Task: estimate the r²SCAN on r²SCAN+rVV10 geometries result for a surface Rh atom (bonded to 9 Rh, and to Cl of the adsorbate; level with the adsorbate-free surface's top heavy atom; one of 3 alike) beside reacted SiMe3Cl (split into C2H6Si (on Rh), CH3 (on Rh) and Cl (on Rh)) on bare Rh(111) (coverage 1.01 per nm²) (remark: other products may be lower).
Answer: ground-state q_Bader(Rh) 0.06 e and final-state Bader charge of Rh, including the core-hole charge -0.06 e